Calculated properties

Within DFT (r2SCAN), CuGaTeSe in Pmm2 (temperature: 300) is found to have a four-phonon contribution to the total scattering rate of heat-carrying phonons at 300 K (BTE, r2SCAN) of 13.8 % and a cutoff MFP giving half of the total lattice thermal conductivity at 300 K by the BTE with the r2SCAN meta-GGA of 92.4 nm.